DFT results

## cubic Ca1 In3 Pd4 [Im-3m]
mBEEF results
remark: doubtful
energy of mixing from CaPd and InPd in the Pm-3m structure: -25.22 meV/atom